Calculated properties

orthorhombic Sr-Mg-Pt compound SrMgPt(112) surface (space group Pnma)
functional: r²SCAN
E_surf: 0.78 J/m^2

tetragonal barium calcium bismuth sulfide Ba2Ca2Bi2S (space group I4/mmm)
functional: HSE
calculated minimum vertical gap between the valence and conduction bands: 1.02 eV
mass per unit volume: 5.24 g/cm³
signed distance to the hull of all other phases (positive above): -26 meV atom⁻¹